DFT results

Ru(acac)2(CO)<sub>2</sub>* → Ru(acac)(CO)<sub>2</sub>* + acac* (acac = acetylacetonate) on Ru(0001) with a preadsorbed Al layer of 13.2 per nm² (1.59 nm² cell, acac: acetylacetonate) was studied in optB88-vdW//rev-vdW-DF2 (remark: the same calculation in rev-vdW-DF2 missed its lab check on clean surfaces' barriers; the surface itself rearranges; the search may have missed a lower arrangement of the layer), where its E<sub>a</sub> from the adsorbed reactant equals 0.88 eV and its transition-state energy relative to the gas-phase reactant equals -2.82 eV.

Within r2SCAN+rVV10//rev-vdW-DF2, the reaction Ir(C2H4)2(Cp)* → Ir(C2H4)(Cp)* + C2H4* on Ir(111) precovered with 5.6 CO per nm² (1.61 nm² cell) (remark: the same calculation in rev-vdW-DF2 missed its lab check on clean surfaces' barriers; DFT didn't follow the whole path) is found to have an E<sub>a</sub> from the adsorbed reactant of 1.23 eV and a transition-state energy relative to the gas-phase reactant of -0.01 eV.

Within r2SCAN+rVV10//rev-vdW-DF2, (CH3)2NNH2* → CH3N(CH2)NH2* + H* on Mo(110) precovered with 10.7 F/nm² (1.12 nm² of surface per periodic cell) (remark: the same calculation in rev-vdW-DF2 missed its lab check on clean surfaces' barriers; the layer rearranges into a higher form than its reference, and a lower one may exist; the layer has a lower arrangement that the search missed; the barrier may be too high, as the path starts above the reactants' lowest state) is found to have an E<sub>a</sub> from the adsorbed reactant of 0.77 eV.